Computed values

Within r2SCAN meta-GGA, Si at the Ga position (5-fold site) in SrPtGa3 [C2/c] (sublattice concentration 1/18) is found to have a lattice constant a of 6.328 Å, a lattice constant b of 10.46 Å, a lattice constant c of 6.045 Å, a mean distance from the doped site to its 5 nearest neighbours of 2.568 Å and a change in volume per atom of -0.537 %.
Within r2SCAN meta-GGA, MgCd3Hg2Te6 [P1] is found to have a lattice constant a of 4.636 Å, a lattice constant b of 8.023 Å and a lattice constant c of 12.23 Å.